First-principles data

As2Te3 (P-1), Bi substituting for As (3-fold site), 1 in 20
functional: rVV10
cell length a: 4.148 Å
lattice constant b: 7.589 Å
cell parameter along the c axis: 10.23 Å
doped-site bond distance d_avg, averaged over the 3 nearest neighbours: 3.055 Å
relative change in volume per atom: 1.019 %

BaZrO3 (I4/mcm)
functional: DD-RSH-CAM
theoretical largest energy gap near the Fermi level: 6.027 eV
theoretical gap between the highest occupied and lowest unoccupied levels: 6.027 eV
observed: BaZrO3 (cubic perovskite, Pm-3m): band gap 5.3 eV

InAl5P2Sb4 (No. 1), zinc dopant on an indium site, 1 of 4 replaced
functional: hybrid DFT (HSE06)
theoretical largest energy gap near the Fermi level: 0.852 eV
theoretical gap between the highest occupied and lowest unoccupied levels: 0.000 eV

Ba2RuH6 (Fm-3m), neutral O interstitial, 36-atom cell, from the pure elements
functional: BLYP
defect formation enthalpy ΔHf: -2.7 eV

Cd2Hg2SSe3 (No. 156), (11-20)-oriented surface, 8.6 Å thick
functional: DFT (LDA)
electron affinity χ: 4.7 eV

cubic cadmium monosulfide (No. 216), rhenium dopant on a cadmium site, 1 of 16 replaced
functional: DFT (r2SCAN)
cell length a: 5.864 Å
doped-site bond distance d_avg, averaged over the 4 nearest neighbours: 2.286 Å
relative change in volume per atom: -0.708 %

YNi4GaAl2 (No. 166), (10-10)-oriented surface, 5.8 Å thick
functional: DFT (PBEsol)
surface energy per unit area: 1.9 J/m2

PtAg8 (No. 139)
functional: DFT (PBEsol)
electronic DOS in a window of about ±0.4 eV centered on the Fermi energy: 0.245 states/eV per atom

GeSi2C2Sn (Pmm2), N substituting for C (next to 4 Si), 1 in 8
functional: DFT (LDA)
electronic DOS in a window of about ±0.4 eV centered on the Fermi energy: 0.195 states/eV per atom

FeB (P-6m2)
functional: DFT (r2SCAN)
theoretical band gap Eg: 0.0 eV
observed: FeB (Pnma): band gap 0 eV (a metal, no gap)

MgTaIrZn (F-43m), (110) surface, 4.4 Å film
functional: hybrid DFT (HSE06)
theoretical band gap Eg: 0.0 eV

HgAl2Se2 (C2/m)
functional: PBE0+SOC
remark: doubtful: the step to a band edge, which was taken from another method's bands, may not hold here
theoretical band gap Eg: 2.6 eV

ScAgGe (No. 189)
functional: hybrid DFT (HSE06)
theoretical band gap Eg: 0.0 eV

ZrNb2Mo (P4/mmm), (110) surface, 9.1 Å film
functional: DFT (r2SCAN)
electronic DOS in a window of about ±0.2 eV centered on the Fermi energy: 0.907 states/eV per atom

ZrSn4S2Se8 (No. 156), neutral selenium vacancy defect (site 1 of 8), vs. pure elements, 45 atoms/cell
functional: HSE06+D3(BJ)
remark: doubtful: it includes the strain energy of another functional's geometry
defect formation enthalpy ΔHf: 1.7 eV

Ag2SbBS4 (Pmn21), neutral B-on-S antisite (site 1 of 3), 32-atom cell
functional: GAM
theoretical largest energy gap near the Fermi level: 0.416 eV
theoretical gap between the highest occupied and lowest unoccupied levels: 0.153 eV

Ni2SnAs (No. 59), (001)-oriented surface, 13.0 Å thick
functional: DFT (LDA)
E_vac − EF: 4.6 eV

WOCl4 (tungsten tetrachloride oxide) (No. 79), vanadium dopant on a tungsten site, 1 of 5 replaced
functional: MS0
remark: doubtful: it includes the strain energy of another functional's geometry
ΔE_sub: 0.8 eV

SrPdTe (No. 109), (110)-oriented surface, 9.4 Å thick
functional: hybrid DFT (HSE06)
⟨dNN⟩: 2.804 Å
separation of the film's two opposite outermost atomic planes: 8.347 Å
minimum nearest-neighbour distance: 2.571 Å

Cd2HgZn3Te6 (No. 6), neutral cadmium vacancy defect (site 1 of 2), vs. pure elements, 24 atoms/cell
functional: DFT (PBEsol)
defect formation enthalpy ΔHf: 2.2 eV

Zr4CuP (No. 124), sulfur dopant on a phosphorus site, 1 of 4 replaced
functional: hybrid DFT (HSE06)
ΔE_sub: 0.1 eV

MgB2S4 (No. 87)
functional: r2SCAN+D3(BJ)-ATM
E_f: -0.8 eV atom⁻¹

Hf2Ta2C3 (R3m), (11-20) surface, 8.0 Å film
functional: DFT (PBEsol)
E_vac − EF: 3.5 eV

CuTeSe (P213)
functional: DFT (r2SCAN)
electronic DOS in a window of about ±0.4 eV centered on the Fermi energy: 0.616 states/eV per atom

Li5CuO4 (No. 2), (100)-oriented surface, 13.2 Å thick
functional: HISS
theoretical minimum vertical band gap: 3.463 eV

MnCo5Ga4 (No. 123), (110)-oriented surface, 4.0 Å thick
functional: MACE-MPA-0 (machine-learned potential)
surface energy per unit area: 1.6 J/m2

LaScH2I4 (C2/m)
functional: r2SCAN+D3(BJ)
V/N: 27 Å³/atom

Y2Ir3NiAl4 (P-4m2), neutral Ni interstitial, 30-atom cell
functional: DFT (r2SCAN)
largest displacement magnitude among host-lattice atoms: 0.382 Å

Na2Li3RuO4 (C2)
functional: hybrid DFT (HSE06)
E_f: -1.6 eV atom⁻¹

V2Sn (I4/mmm), (110) surface, 4.6 Å film
functional: DFT (PBEsol)
electronic DOS in a window of about ±0.2 eV centered on the Fermi energy: 1.721 states/eV per atom

Sc2Ir6B (No. 225)
functional: r2SCAN+SOC
electronic DOS in a window of about ±0.2 eV centered on the Fermi energy: 0.467 states/eV per atom

BaPtGa3 (No. 107)
functional: DFT (LDA)
electronic DOS in a window of about ±0.4 eV centered on the Fermi energy: 0.498 states/eV per atom